Computed values

Task: estimate the r2SCAN result for an O atom (bonded to 2 In and 1 Ga; 3.36 Å from the defect) at interstitial H (charge -1; as a hydroxyl; nearest metals Zn at 2.4 Å, In at 2.6 Å, In at 2.6 Å, Zn at 2.8 Å and In at 3.2 Å) in InGaZnO4 with an amorphous structure (remark: not checked against measurements; a learned potential made the glass; it may ionize in a larger cell; metals trap two of the electrons, and in HSE06 such forms are almost never as stable as charge +1; includes a lasting rearrangement of the glass; without the cell's charged background, about 0.2 eV higher per unit of positive charge; with the core hole its sign may differ).
Answer: initial-state O 1s core-level binding energy shift relative to the O average in the defect-free film -0.36 eV and defect-induced initial-state shift in the O 1s binding energy of the same atom -0.37 eV